SnGeO4 (I41md) was studied in HSE06, where its ΔEf equals -1.64 eV/atom.

Re substituting for Au in NbAu2 (P6/mmm) (8.33% Re) was studied in HSE06, where its mean density of states in a window of roughly ±0.4 eV centred on EF equals 0.410 states/eV per atom.